When Cs5RbF6 (C2/m, no. 12) is calculated with DFT-r2SCAN, the average Bader volume of Cs is 35.8 Å^3, the average Bader volume of Rb is 27.4 Å^3 and the average Bader volume of F is 18.2 Å^3.
We ran r²SCAN+rVV10 on RbNaAgCl3 (P2_1/m, no. 11) and found that its average Bader volume of Rb is 27.4 Å^3, its average Bader volume of Na is 9.2 Å^3, its average Bader volume of Ag is 20.7 Å^3 and its average Bader volume of Cl is 32.9 Å^3.
We ran DFT-r2SCAN on TiV2Cr2 (Cmcm, no. 63) and found that its average Bader volume of Ti is 11.0 Å^3, its average Bader volume of V is 13.3 Å^3 and its average Bader volume of Cr is 15.6 Å^3.
When InSb2Se4Br (C2/m, no. 12) is calculated with r²SCAN+rVV10, the average Bader volume of In is 16.6 Å^3, the average Bader volume of Sb is 24.4 Å^3, the average Bader volume of Se is 29.6 Å^3 and the average Bader volume of Br is 36.8 Å^3.
When RbKSiTeS2 (C2/m) is calculated with r²SCAN+rVV10, the average Bader volume of Rb is 30.6 Å^3, the average Bader volume of K is 22.7 Å^3, the average Bader volume of Si is 8.6 Å^3, the average Bader volume of Te is 54.7 Å^3 and the average Bader volume of S is 38.7 Å^3.
We ran r²SCAN+U on TiTaO4 (Cmm2, no. 35) and found that its average Bader volume of Ti is 8.2 Å^3, its average Bader volume of Ta is 9.0 Å^3 and its average Bader volume of O is 12.8 Å^3.
We ran DFT-r2SCAN on Nb4VS8 (P6_3/mmc, no. 194) and found that its average Bader volume of Nb is 13.1 Å^3, its average Bader volume of V is 10.0 Å^3 and its average Bader volume of S is 21.8 Å^3.
When cubic perovskite LaCoO3 is calculated with r²SCAN+U, the average Bader volume of La is 16.7 Å^3, the average Bader volume of Co is 6.7 Å^3 and the average Bader volume of O is 10.4 Å^3.
We ran DFT-r2SCAN on ScHfRuRh (F-43m, no. 216) and found that its average Bader volume of Sc is 9.8 Å^3, its average Bader volume of Hf is 13.3 Å^3, its average Bader volume of Ru is 22.0 Å^3 and its average Bader volume of Rh is 21.7 Å^3.
When Sr6Bi2AsI3 (C2/m, no. 12) is calculated with r²SCAN+rVV10, the average Bader volume of Sr is 21.9 Å^3, the average Bader volume of Bi is 59.0 Å^3, the average Bader volume of As is 48.3 Å^3 and the average Bader volume of I is 55.6 Å^3.
We ran r²SCAN+rVV10 on Ba2Rh3PdBi4 (P-4m2) and found that its average Bader volume of Ba is 26.1 Å^3, its average Bader volume of Rh is 23.1 Å^3, its average Bader volume of Pd is 22.2 Å^3 and its average Bader volume of Bi is 26.6 Å^3.
When Cu3Al2Se6 (I-42d, no. 122) is calculated with DFT-r2SCAN, the average Bader volume of Cu is 14.4 Å^3, the average Bader volume of Al is 6.5 Å^3 and the average Bader volume of Se is 31.4 Å^3.
We ran DFT-r2SCAN on RhPS (Pca21) and found that its average Bader volume of Rh is 14.6 Å^3, its average Bader volume of P is 14.0 Å^3 and its average Bader volume of S is 16.9 Å^3.
When La2NiPd3Ga4 (P-4m2, no. 115) is calculated with DFT-r2SCAN, the average Bader volume of La is 21.9 Å^3, the average Bader volume of Ni is 16.5 Å^3, the average Bader volume of Pd is 21.9 Å^3 and the average Bader volume of Ga is 16.3 Å^3.
We ran DFT-r2SCAN on Ca3PtAl3Sn2 (P-62m, no. 189) and found that its average Bader volume of Ca is 13.9 Å^3, its average Bader volume of Pt is 38.7 Å^3, its average Bader volume of Al is 14.8 Å^3 and its average Bader volume of Sn is 38.9 Å^3.
When C4H3N3O4 (P2_1/c, no. 14) is calculated with r²SCAN+rVV10, the average Bader volume of C is 6.8 Å^3, the average Bader volume of H is 2.9 Å^3, the average Bader volume of O is 16.2 Å^3 and the average Bader volume of N is 11.1 Å^3.
When BiAs2S4 (P1, no. 1) is calculated with r²SCAN+rVV10, the average Bader volume of Bi is 24.1 Å^3, the average Bader volume of As is 20.1 Å^3 and the average Bader volume of S is 27.1 Å^3.
We ran DFT-r2SCAN on K2PtC2 (P-3m1, no. 164) and found that its average Bader volume of K is 22.9 Å^3, its average Bader volume of Pt is 37.5 Å^3 and its average Bader volume of C is 17.2 Å^3.
When ZrTa2N (P4/nmm, no. 129) is calculated with DFT-r2SCAN, the average Bader volume of Zr is 12.7 Å^3, the average Bader volume of Ta is 18.3 Å^3 and the average Bader volume of N is 12.3 Å^3.
We ran DFT-r2SCAN on Y2Zr4Al3C3 (C2/c, no. 15) and found that its average Bader volume of Y is 16.3 Å^3, its average Bader volume of Zr is 14.5 Å^3, its average Bader volume of Al is 26.9 Å^3 and its average Bader volume of C is 15.8 Å^3.
When Mn2FeNi (P4mm, no. 99) is calculated with DFT-r2SCAN, the average Bader volume of Mn is 12.9 Å^3, the average Bader volume of Fe is 12.2 Å^3 and the average Bader volume of Ni is 13.1 Å^3.
We ran DFT-r2SCAN on MgIn2IrO6 (R3) and found that its average Bader volume of Mg is 4.7 Å^3, its average Bader volume of In is 12.1 Å^3, its average Bader volume of Ir is 12.2 Å^3 and its average Bader volume of O is 12.5 Å^3.
We ran DFT-r2SCAN on SrAlH4I (C2/m, no. 12) and found that its average Bader volume of Sr is 19.6 Å^3, its average Bader volume of Al is 6.0 Å^3, its average Bader volume of H is 13.1 Å^3 and its average Bader volume of I is 49.3 Å^3.
When HfIr2Pt (P4/mmm) is calculated with DFT-r2SCAN, the average Bader volume of Hf is 10.9 Å^3, the average Bader volume of Ir is 17.0 Å^3 and the average Bader volume of Pt is 17.0 Å^3.